First-principles data

ZB InP, interstitial Ni atom, charge +1, 1 unpaired electron, no free-carrier scattering, 1e20 defects/cm³
functional: PBEsol (partly with r2SCAN force constants) + T-matrix and Boltzmann transport
remark: the same calculation in r2SCAN missed its lab check on dopants that give free carriers; the defect's scattering is probably a little low; leaves out scattering by the defect's spin or reorientation; from a small supercell, whose images affect the defect strongly; sensitive to a small gap between the defect's levels
κL at 200 K: 28.5 W/(m K)
κL at 400 K: 15.7 W/(m K)
κL at 600 K: 10.8 W/(m K)

zinc blende ZnSe, Se-site P, charge -1, no free-carrier scattering, 1e20 defects/cm³
functional: PBEsol (partly with r2SCAN force constants) + T-matrix and Boltzmann transport
remark: the same calculation in r2SCAN missed its lab check on dopants that give free carriers; the defect's scattering is probably a little low
κL at 200 K: 25.6 W/(m K)
κL at 400 K: 11.9 W/(m K)
κL at 600 K: 7.39 W/(m K)

zinc blende InAs, In-site Mo, charge +1, 2 unpaired electrons, no free-carrier scattering, 1e20 defects/cm³
functional: HSE06 (partly with r2SCAN force constants) + T-matrix and Boltzmann transport
remark: the same calculation in r2SCAN missed its lab check on dopants that give free carriers; the defect's scattering is probably a little low; leaves out scattering by the defect's spin or reorientation
κL at 200 K: 30.6 W/(m K)
κL at 400 K: 15.5 W/(m K)
κL at 600 K: 10.0 W/(m K)

ZnInGaO4 (zinc indium gallium oxide) (R3m, #160), Zn-site Gd, ordered model, charge +1, no free-carrier scattering, 1e20 defects/cm³, averaged over directions
functional: HSE06 (partly with r2SCAN force constants) + T-matrix and Boltzmann transport
remark: the same calculation in r2SCAN missed its lab check on dopants that give free carriers; the defect's scattering is probably a little low; the real, disordered material conducts heat much less well
κL at 200 K: 26.1 W/(m K)
κL at 400 K: 12.8 W/(m K)
κL at 600 K: 8.67 W/(m K)